At the HSE06+D3(BJ) level, C₁₂H₁₆Cl₂AuN₄O₂ (P1̄) shows a cell volume per atom of 10.2 Å^3/atom.
According to HSE06, CGe₂Si₅ (Pmm2) (remark: doubtful: it includes the strain energy of another functional's geometry) has a formation energy of 0.25 eV/atom.
According to r2SCAN, MgYCu2 (Fm-3m) (remark: without LO-TO splitting) has a maximum zone-center phonon frequency (no LO-TO splitting) of 238 cm-1.
According to rVV10, Ga4Se3S (Pm) has a cell volume per atom of 24.8 Å^3/atom.